a free-standing (111) film of 5 cation layers cut from monoclinic (P21/c) Hf0.5Zr0.5O2 (Hf and Zr in alternate planes, with 1 H2O taken up on each face per 49 Å² cell) was studied in r²SCAN+rVV10 (remark: not checked against measurements), where its surface stress along the 7.29 Å cell edge (tensile positive) equals 4.27 N/m, its surface stress f⊥ (perpendicular to the 7.29 Å cell edge, positive for tension) equals 1.34 N/m and its abs. shear surface stress (along the 7.29 Å cell axis) equals 0.80 N/m.